Computed values

MACE-MPA-0 (machine-learned potential) run on Sc3AlN4 in C2/m, monoclinic, +4.5% shear strain between [100] and [010] (remark: without LO-TO splitting) finished: highest Γ-point phonon frequency = 651 cm-1
PBE run on CrIr3B4 in P63/m, hexagonal finished: total magnetic moment per atom = 0.4 Bohr magnetons per atom
PET-OMat-S (machine-learned potential) run on CrTi3HfN5 in I4mm finished: cell volume per atom = 10 Å3/atom
PBEsol run on CaAl2ZrO6 in Imm2, orthorhombic finished: ρ = 4.711 g/cc, average nearest-neighbor distance = 1.936 Å, length of lattice vector a = 5.202 Å, b lattice parameter = 7.399 Å, unit-cell parameter c = 5.151 Å, mean distance d_avg of the 5 nearest atoms from the Ca site = 2.338 Å
PBE run on Co7Pd3 in P3m1, trigonal, -0.5% uniaxial strain along [1-100] finished: average transverse strain = 0.158 %
PET-OMat-S (machine-learned potential) run on WMoMnB2 in Cmmm, -2.25% biaxial strain in the (001) plane finished: energy relative to the unstrained structure = 11.69 meV/atom, half-trace of the in-plane stress tensor (compression negative) = -7.822 GPa
PBE run on Na2OsSe4 in P-62m finished: ρ = 5.815 g/cc, average nearest-neighbor distance = 2.647 Å, length of lattice vector a = 13.15 Å, unit-cell parameter c = 3.158 Å, average distance from the Se site to its first coordination shell = 2.517 Å
PBEsol run on TiTaN2O in Fmmm, orthorhombic finished: DOS within ~0.2 eV of EF = 0.485 states/eV per atom, spin polarization near EF = 67.17 %, maximum spin magnetic moment on a single atom = 0.586 Bohr magnetons